Simulation summary

orthorhombic NbWB$_2$ (Amm2), (010) face, 9.6 Å thick / DFT-LDA / mean nearest-neighbour (NN) spacing: 2.057 angstrom / separation of the film's two opposite outermost atomic planes: 7.956 angstrom / shortest nearest-neighbor distance: 1.763 angstrom
LiC (Immm), (010) surface, 21.7 Å film / DFT (PBEsol) / mean nearest-neighbour (NN) spacing: 1.721 angstrom / separation of the film's two opposite outermost atomic planes: 20.37 angstrom / shortest nearest-neighbor distance: 1.257 angstrom
MnWO4 (P2/c), (001) surface, 5.0 Å film / DFT (PBEsol) / mean nearest-neighbour (NN) spacing: 1.821 angstrom / separation of the film's two opposite outermost atomic planes: 4.272 angstrom / shortest nearest-neighbor distance: 1.787 angstrom
Ge$_4$H, two-dimensional crystal, fluorine replacing the outermost hydrogen / DFT (PBEsol) / mean nearest-neighbour (NN) spacing: 2.168 angstrom / vertical distance between the top and bottom atoms: 13.98 angstrom / first-neighbor distance from a substitutional site to the film's host atoms: 1.749 angstrom
hexagonal TaVN$_2$ (P$\bar{6}$m2), (11$\bar{2}$0) face, 7.1 Å thick / DFT (PBEsol) / mean nearest-neighbour (NN) spacing: 2.022 angstrom / separation of the film's two opposite outermost atomic planes: 5.653 angstrom / shortest nearest-neighbor distance: 1.906 angstrom
V$_2$CP MAX phase, (11$\bar{2}$0) face, 7.6 Å thick / DFT (PBEsol) / mean nearest-neighbour (NN) spacing: 2.075 angstrom / separation of the film's two opposite outermost atomic planes: 6.536 angstrom / shortest nearest-neighbor distance: 1.951 angstrom
hexagonal TaSi$_2$, (0001) face, 10.9 Å thick / DFT (PBEsol) / mean nearest-neighbour (NN) spacing: 2.575 angstrom / separation of the film's two opposite outermost atomic planes: 8.921 angstrom / shortest nearest-neighbor distance: 2.522 angstrom
tetragonal La$_2$CuSi (P4/mmm), (110) face, 5.1 Å thick / DFT (PBE) / mean nearest-neighbour (NN) spacing: 2.923 angstrom / separation of the film's two opposite outermost atomic planes: 2.697 angstrom / shortest nearest-neighbor distance: 2.867 angstrom
RuCoAl2 (P21), (001) surface, 4.7 Å film / DFT-LDA / mean nearest-neighbour (NN) spacing: 2.372 angstrom / separation of the film's two opposite outermost atomic planes: 3.020 angstrom / shortest nearest-neighbor distance: 2.358 angstrom
α-RbAlF$_4$ (P4/mbm), (100) face, 7.8 Å thick / DFT (PBE) / mean nearest-neighbour (NN) spacing: 1.975 angstrom / separation of the film's two opposite outermost atomic planes: 7.356 angstrom / shortest nearest-neighbor distance: 1.751 angstrom
orthorhombic HfTiGe$_2$Si$_2$ (F222), (110) face, 4.3 Å thick / DFT (PBEsol) / mean nearest-neighbour (NN) spacing: 2.529 angstrom / separation of the film's two opposite outermost atomic planes: 3.277 angstrom / shortest nearest-neighbor distance: 2.474 angstrom
(11-20)-oriented AsBrCd<sub>2</sub> surface (P3m1, No. 156), 8.9 Å slab / DFT (PBEsol) / mean nearest-neighbour (NN) spacing: 2.582 angstrom / separation of the film's two opposite outermost atomic planes: 7.703 angstrom / shortest nearest-neighbor distance: 2.504 angstrom
PbSi4Ge5 (I-4m2), (100) surface, 8.1 Å film / DFT (PBE) (remark: doubtful: the cells may differ in a second way, such as a distortion that only some of them made, so their differences needn't come from the stated change) / mean nearest-neighbour (NN) spacing: 2.477 angstrom / separation of the film's two opposite outermost atomic planes: 10.05 angstrom / shortest nearest-neighbor distance: 2.389 angstrom
trigonal NbSiC$_2$ (P3m1), (11$\bar{2}$0) face, 9.7 Å thick / DFT (PBE) / mean nearest-neighbour (NN) spacing: 1.918 angstrom / separation of the film's two opposite outermost atomic planes: 8.264 angstrom / shortest nearest-neighbor distance: 1.814 angstrom
trigonal LuScO$_3$ (P3m1), (11$\bar{2}$0) face, 6.9 Å thick / DFT-LDA / mean nearest-neighbour (NN) spacing: 2.027 angstrom / separation of the film's two opposite outermost atomic planes: 5.476 angstrom / shortest nearest-neighbor distance: 1.951 angstrom
orthorhombic Ta$_2$O$_5$ (Pmmn), (010) face, 6.5 Å thick / DFT (PBEsol) / mean nearest-neighbour (NN) spacing: 1.926 angstrom / separation of the film's two opposite outermost atomic planes: 4.524 angstrom / shortest nearest-neighbor distance: 1.879 angstrom